Q: What does binary-encounter-Bethe (BEB) theory on G0W0 levels//ωB97X-D3(BJ) give for gaseous Al(dmae) (name: (2-dimethylaminoethoxo)aluminium) (remark: not checked against measurements)?
A: The total electron-impact ionization cross section at 50 eV is 18.2 Å², the total electron-impact ionization cross section at 70 eV is 19.0 Å², the total electron-impact ionization cross section at 100 eV is 18.3 Å², the total electron-impact ionization cross section at 200 eV is 14.4 Å², the total electron-impact ionization cross section at 500 eV is 8.39 Å² and the total electron-impact ionization cross section at 1000 eV is 5.07 Å².

Q: What does binary-encounter-Bethe (BEB) theory on G0W0 levels//ωB97X-D3(BJ) give for gaseous BiI2 (name: bismuth diiodide) (remark: not checked against measurements)?
A: The total electron-impact ionization cross section at 50 eV is 17.0 Å², the total electron-impact ionization cross section at 70 eV is 16.3 Å², the total electron-impact ionization cross section at 100 eV is 14.6 Å², the total electron-impact ionization cross section at 200 eV is 10.3 Å², the total electron-impact ionization cross section at 500 eV is 5.52 Å² and the total electron-impact ionization cross section at 1000 eV is 3.22 Å².

Q: What does binary-encounter-Bethe (BEB) theory on G0W0 levels//ωB97X-D3(BJ) give for gaseous Al(EtCp)Me (name: (ethylcyclopentadienyl)(methyl)aluminium) (remark: not checked against measurements)?
A: The total electron-impact ionization cross section at 50 eV is 24.1 Å², the total electron-impact ionization cross section at 70 eV is 24.9 Å², the total electron-impact ionization cross section at 100 eV is 23.7 Å², the total electron-impact ionization cross section at 200 eV is 18.3 Å², the total electron-impact ionization cross section at 500 eV is 10.5 Å² and the total electron-impact ionization cross section at 1000 eV is 6.30 Å².

Task: estimate the binary-encounter-Bethe (BEB) theory on G0W0 levels//ωB97X-D3(BJ) result for gaseous MnCp(CO)2(OH2) (name: aquadicarbonyl(cyclopentadienyl)manganese) (remark: not checked against measurements).
Answer: total electron-impact ionization cross section at 50 eV 23.5 Å², total electron-impact ionization cross section at 70 eV 25.4 Å², total electron-impact ionization cross section at 100 eV 25.4 Å², total electron-impact ionization cross section at 200 eV 21.2 Å², total electron-impact ionization cross section at 500 eV 13.0 Å² and total electron-impact ionization cross section at 1000 eV 8.06 Å²

Q: What does binary-encounter-Bethe (BEB) theory on G0W0 levels//ωB97X-D3(BJ) give for gaseous Mg(tBu)2 (name: bis(tert-butyl)magnesium) (remark: not checked against measurements)?
A: The total electron-impact ionization cross section at 50 eV is 27.1 Å², the total electron-impact ionization cross section at 70 eV is 28.1 Å², the total electron-impact ionization cross section at 100 eV is 26.7 Å², the total electron-impact ionization cross section at 200 eV is 20.6 Å², the total electron-impact ionization cross section at 500 eV is 11.8 Å² and the total electron-impact ionization cross section at 1000 eV is 7.07 Å².

Task: estimate the binary-encounter-Bethe (BEB) theory on G0W0 levels//ωB97X-D3(BJ) result for gaseous Fe(CO)3(py) (name: tricarbonyl(pyridine)iron) (remark: not checked against measurements).
Answer: total electron-impact ionization cross section at 50 eV 24.4 Å², total electron-impact ionization cross section at 70 eV 26.6 Å², total electron-impact ionization cross section at 100 eV 26.9 Å², total electron-impact ionization cross section at 200 eV 22.7 Å², total electron-impact ionization cross section at 500 eV 14.1 Å² and total electron-impact ionization cross section at 1000 eV 8.78 Å²

Q: What does binary-encounter-Bethe (BEB) theory on G0W0 levels//ωB97X-D3(BJ) give for gaseous Ir(C5Me5)(C2H4) (name: (ethylene)(pentamethylcyclopentadienyl)iridium) (remark: not checked against measurements)?
A: The total electron-impact ionization cross section at 50 eV is 40.7 Å², the total electron-impact ionization cross section at 70 eV is 42.2 Å², the total electron-impact ionization cross section at 100 eV is 40.5 Å², the total electron-impact ionization cross section at 200 eV is 31.6 Å², the total electron-impact ionization cross section at 500 eV is 18.3 Å² and the total electron-impact ionization cross section at 1000 eV is 11.1 Å².

Q: What does binary-encounter-Bethe (BEB) theory on G0W0 levels//ωB97X-D3(BJ) give for gaseous Co(MeCp) (name: (methylcyclopentadienyl)cobalt) (remark: not checked against measurements)?
A: The total electron-impact ionization cross section at 50 eV is 19.1 Å², the total electron-impact ionization cross section at 70 eV is 20.3 Å², the total electron-impact ionization cross section at 100 eV is 20.1 Å², the total electron-impact ionization cross section at 200 eV is 16.6 Å², the total electron-impact ionization cross section at 500 eV is 10.3 Å² and the total electron-impact ionization cross section at 1000 eV is 6.38 Å².

Q: What does binary-encounter-Bethe (BEB) theory on G0W0 levels//ωB97X-D3(BJ) give for gaseous BH(OtBu) (name: (tert-butoxo)hydridoboron) (remark: not checked against measurements)?
A: The total electron-impact ionization cross section at 50 eV is 14.3 Å², the total electron-impact ionization cross section at 70 eV is 15.3 Å², the total electron-impact ionization cross section at 100 eV is 14.9 Å², the total electron-impact ionization cross section at 200 eV is 11.9 Å², the total electron-impact ionization cross section at 500 eV is 6.99 Å² and the total electron-impact ionization cross section at 1000 eV is 4.24 Å².

Task: estimate the binary-encounter-Bethe (BEB) theory on G0W0 levels//ωB97X-D3(BJ) result for gaseous ScH (name: scandium monohydride) (remark: not checked against measurements; a ground state's spin is unsure; spin-contaminated).
Answer: total electron-impact ionization cross section at 50 eV 6.16 Å², total electron-impact ionization cross section at 70 eV 5.99 Å², total electron-impact ionization cross section at 100 eV 5.51 Å², total electron-impact ionization cross section at 200 eV 4.11 Å², total electron-impact ionization cross section at 500 eV 2.32 Å² and total electron-impact ionization cross section at 1000 eV 1.39 Å²

Q: What does binary-encounter-Bethe (BEB) theory on G0W0 levels//ωB97X-D3(BJ) give for gaseous SiHMe2 (name: hydridodimethylsilicon) (remark: not checked against measurements)?
A: The total electron-impact ionization cross section at 50 eV is 10.4 Å², the total electron-impact ionization cross section at 70 eV is 10.6 Å², the total electron-impact ionization cross section at 100 eV is 10.0 Å², the total electron-impact ionization cross section at 200 eV is 7.59 Å², the total electron-impact ionization cross section at 500 eV is 4.29 Å² and the total electron-impact ionization cross section at 1000 eV is 2.56 Å².

Q: What does binary-encounter-Bethe (BEB) theory on G0W0 levels//ωB97X-D3(BJ) give for gaseous Ru(CO)2(N2) (name: dicarbonyl(dinitrogen)ruthenium) (remark: not checked against measurements)?
A: The total electron-impact ionization cross section at 50 eV is 15.0 Å², the total electron-impact ionization cross section at 70 eV is 16.2 Å², the total electron-impact ionization cross section at 100 eV is 16.1 Å², the total electron-impact ionization cross section at 200 eV is 13.4 Å², the total electron-impact ionization cross section at 500 eV is 8.21 Å² and the total electron-impact ionization cross section at 1000 eV is 5.06 Å².

Task: estimate the binary-encounter-Bethe (BEB) theory on Hartree-Fock orbitals with an ωB97M-V threshold result for gaseous LaCp2(SiH3) (name: bis(cyclopentadienyl)(silyl)lanthanum) (remark: not checked against measurements).
Answer: total electron-impact ionization cross section at 50 eV 31.1 Å², total electron-impact ionization cross section at 70 eV 32.1 Å², total electron-impact ionization cross section at 100 eV 30.6 Å², total electron-impact ionization cross section at 200 eV 23.6 Å², total electron-impact ionization cross section at 500 eV 13.6 Å² and total electron-impact ionization cross section at 1000 eV 8.16 Å²

Q: What does binary-encounter-Bethe (BEB) theory on G0W0 levels//ωB97X-D3(BJ) give for gaseous HfCp(NMe2)2 (name: (cyclopentadienyl)bis(dimethylamido)hafnium) (remark: not checked against measurements)?
A: The total electron-impact ionization cross section at 50 eV is 34.6 Å², the total electron-impact ionization cross section at 70 eV is 35.9 Å², the total electron-impact ionization cross section at 100 eV is 34.5 Å², the total electron-impact ionization cross section at 200 eV is 27.0 Å², the total electron-impact ionization cross section at 500 eV is 15.6 Å² and the total electron-impact ionization cross section at 1000 eV is 9.44 Å².

Task: estimate the binary-encounter-Bethe (BEB) theory on G0W0 levels//ωB97X-D3(BJ) result for gaseous TeMe(NHMe) (name: methyl(methylamido)tellurium) (remark: not checked against measurements).
Answer: total electron-impact ionization cross section at 50 eV 14.4 Å², total electron-impact ionization cross section at 70 eV 14.7 Å², total electron-impact ionization cross section at 100 eV 13.8 Å², total electron-impact ionization cross section at 200 eV 10.5 Å², total electron-impact ionization cross section at 500 eV 5.98 Å² and total electron-impact ionization cross section at 1000 eV 3.58 Å²

Q: What does binary-encounter-Bethe (BEB) theory on G0W0 levels//ωB97X-D3(BJ) give for gaseous Ru(chd)(CO)2 (name: dicarbonyl(1,3-cyclohexadiene)ruthenium) (remark: not checked against measurements)?
A: The total electron-impact ionization cross section at 50 eV is 26.6 Å², the total electron-impact ionization cross section at 70 eV is 28.2 Å², the total electron-impact ionization cross section at 100 eV is 27.7 Å², the total electron-impact ionization cross section at 200 eV is 22.3 Å², the total electron-impact ionization cross section at 500 eV is 13.3 Å² and the total electron-impact ionization cross section at 1000 eV is 8.12 Å².

Q: What does binary-encounter-Bethe (BEB) theory on Hartree-Fock orbitals with an ωB97M-V threshold give for gaseous TeMePh (name: methyl(phenyl)tellurium) (remark: not checked against measurements)?
A: The total electron-impact ionization cross section at 50 eV is 20.0 Å², the total electron-impact ionization cross section at 70 eV is 20.7 Å², the total electron-impact ionization cross section at 100 eV is 19.7 Å², the total electron-impact ionization cross section at 200 eV is 15.2 Å², the total electron-impact ionization cross section at 500 eV is 8.70 Å² and the total electron-impact ionization cross section at 1000 eV is 5.23 Å².

Q: What does binary-encounter-Bethe (BEB) theory on G0W0 levels//ωB97X-D3(BJ) give for gaseous SnCl (name: tin monochloride) (remark: not checked against measurements)?
A: The total electron-impact ionization cross section at 50 eV is 8.59 Å², the total electron-impact ionization cross section at 70 eV is 8.38 Å², the total electron-impact ionization cross section at 100 eV is 7.61 Å², the total electron-impact ionization cross section at 200 eV is 5.49 Å², the total electron-impact ionization cross section at 500 eV is 2.99 Å² and the total electron-impact ionization cross section at 1000 eV is 1.76 Å².

Task: estimate the binary-encounter-Bethe (BEB) theory on Hartree-Fock orbitals with an ωB97M-V threshold result for gaseous Co(CO)(NO)(thf) (name: carbonyl(nitrosyl)(tetrahydrofuran)cobalt) (remark: not checked against measurements; its ionization threshold is unsure; Hartree-Fock's electronic state differs from DFT's, so it's rougher; spin-contaminated).
Answer: total electron-impact ionization cross section at 50 eV 16.3 Å², total electron-impact ionization cross section at 70 eV 18.3 Å², total electron-impact ionization cross section at 100 eV 18.7 Å², total electron-impact ionization cross section at 200 eV 16.2 Å², total electron-impact ionization cross section at 500 eV 10.2 Å² and total electron-impact ionization cross section at 1000 eV 6.40 Å²

Task: estimate the binary-encounter-Bethe (BEB) theory on G0W0 levels//ωB97X-D3(BJ) result for gaseous RuCp(CO)2 (name: dicarbonyl(cyclopentadienyl)ruthenium) (remark: not checked against measurements).
Answer: total electron-impact ionization cross section at 50 eV 22.5 Å², total electron-impact ionization cross section at 70 eV 24.0 Å², total electron-impact ionization cross section at 100 eV 23.7 Å², total electron-impact ionization cross section at 200 eV 19.3 Å², total electron-impact ionization cross section at 500 eV 11.6 Å² and total electron-impact ionization cross section at 1000 eV 7.07 Å²

Task: estimate the binary-encounter-Bethe (BEB) theory on G0W0 levels//ωB97X-D3(BJ) result for gaseous TaO(OMe) (name: methoxooxotantalum) (remark: not checked against measurements; spin-contaminated).
Answer: total electron-impact ionization cross section at 50 eV 11.2 Å², total electron-impact ionization cross section at 70 eV 11.7 Å², total electron-impact ionization cross section at 100 eV 11.5 Å², total electron-impact ionization cross section at 200 eV 9.28 Å², total electron-impact ionization cross section at 500 eV 5.56 Å² and total electron-impact ionization cross section at 1000 eV 3.40 Å²

Task: estimate the binary-encounter-Bethe (BEB) theory on Hartree-Fock orbitals with an ωB97M-V threshold result for gaseous FeCp2 (name: bis(cyclopentadienyl)iron) (remark: not checked against measurements; its ionization threshold is unsure).
Answer: total electron-impact ionization cross section at 50 eV 24.0 Å², total electron-impact ionization cross section at 70 eV 25.6 Å² and total electron-impact ionization cross section at 100 eV 25.2 Å²

Task: estimate the binary-encounter-Bethe (BEB) theory on G0W0 levels//ωB97X-D3(BJ) result for gaseous Fe(CO)3(NMe3) (name: tricarbonyl(trimethylamine)iron) (remark: not checked against measurements).
Answer: total electron-impact ionization cross section at 50 eV 22.6 Å², total electron-impact ionization cross section at 70 eV 24.8 Å², total electron-impact ionization cross section at 100 eV 25.0 Å², total electron-impact ionization cross section at 200 eV 21.2 Å², total electron-impact ionization cross section at 500 eV 13.2 Å² and total electron-impact ionization cross section at 1000 eV 8.23 Å²

Q: What does binary-encounter-Bethe (BEB) theory on G0W0 levels//ωB97X-D3(BJ) give for gaseous Rh(MeCp)(C4H6) (name: (butadiene)(methylcyclopentadienyl)rhodium) (remark: not checked against measurements)?
A: The total electron-impact ionization cross section at 50 eV is 32.2 Å², the total electron-impact ionization cross section at 70 eV is 33.6 Å², the total electron-impact ionization cross section at 100 eV is 32.5 Å², the total electron-impact ionization cross section at 200 eV is 25.6 Å², the total electron-impact ionization cross section at 500 eV is 15.0 Å² and the total electron-impact ionization cross section at 1000 eV is 9.08 Å².